TiHgO$_3$ in R-3c, No. 167 was studied in r2SCAN+rVV10, where its bulk elastic modulus equals 211 GPa. Within DFT-r2SCAN, SnLuLi in F-43m, No. 216 is found to have a bulk elastic modulus of 43 GPa. MoW$_6$ in R-3m, No. 166 was studied in r2SCAN+D4, where its bulk elastic modulus equals 317 GPa. LiLa$_2$O$_6$As in P-1, No. 2 was studied in DFT-r2SCAN, where its bulk elastic modulus equals 103 GPa. Within DFT-r2SCAN, V$_2$CdMg$_2$O$_8$ in Cmce, No. 64 is found to have a bulk elastic modulus of 115 GPa. Within r2SCAN+U, W4Si3O16 in P-4 is found to have a bulk elastic modulus of 55 GPa. KGeSb in R3m was studied in r2SCAN+rVV10, where its bulk elastic modulus equals 31 GPa. Within DFT-r2SCAN, CsInSb2As2 in C2 is found to have a bulk elastic modulus of 17 GPa. CoBe8Ga in R3m was studied in DFT-r2SCAN, where its bulk elastic modulus equals 142 GPa. Cu$_3$KO$_2$ in P-3m1, No. 164 was studied in r2SCAN+rVV10, where its bulk elastic modulus equals 23 GPa. Within DFT-r2SCAN, Ti$_3$Al$_2$Si$_2$O$_{13}$ in P31m, No. 157 is found to have a bulk elastic modulus of 176 GPa. alpha-VIr in Cmmm was studied in DFT-r2SCAN, where its bulk elastic modulus equals 278 GPa. Within DFT-r2SCAN, ordered SrMg$_2$In$_{0.75}$Ga$_{0.75}$Al$_{0.5}$N$_4$ in Pm, No. 6 is found to have a bulk elastic modulus of 122 GPa. VZn$_2$N$_3$ in Imm2, No. 44 was studied in DFT-r2SCAN, where its bulk elastic modulus equals 173 GPa. Within DFT-r2SCAN, InAu$_2$Sb in P-6m2, No. 187 is found to have a bulk elastic modulus of 90 GPa. WTiC$_2$ in P6$_3$/mmc, No. 194 was studied in DFT-PBEsol, where its bulk elastic modulus equals 338 GPa.